Formula  Case  Theory  Remark  Result
Sn_Si in CoSi$_2$(110) (Co/Si-terminated, site depth 3.8 Å)  -  rev-vdW-DF2  -  height of Sn above the clean surface's top atoms -3.71 Å; displacement of Sn from the lattice site 0.09 Å; distance from Sn to the nearest Co 2.45 Å; distance from Sn to the nearest Si 2.73 Å; Bader charge of Sn 0.52 e; largest displacement of a host atom 0.25 Å
Sn in place of one Mo atom in the top plane of the Mo(111) surface  -  rev-vdW-DF2  -  height of Sn above the clean surface's top atoms 0.47 Å; displacement of Sn from the lattice site 0.47 Å; distance from Sn to the nearest Mo 2.89 Å; Bader charge of Sn -0.12 e; largest displacement of a host atom 0.07 Å
Sn_Nb defect 1.2 Å beneath the Si-terminated (10$\bar{1}$2) surface of NbSi$_2$  relaxed Sn position: off-site  rev-vdW-DF2  -  height of Sn above the clean surface's top atoms -0.11 Å; displacement of Sn from the lattice site 1.17 Å; distance from Sn to the nearest Si 2.82 Å; distance from Sn to the nearest Nb 3.21 Å; Bader charge of Sn 0.27 e; largest displacement of a host atom 0.99 Å
Sn-doped Ir(100) (one substitutional Sn in the topmost layer)  -  rev-vdW-DF2  the real surface reconstructs, unlike this one  height of Sn above the clean surface's top atoms 0.58 Å; displacement of Sn from the lattice site 0.58 Å; distance from Sn to the nearest Ir 2.84 Å; Bader charge of Sn 0.70 e; largest displacement of a host atom 0.05 Å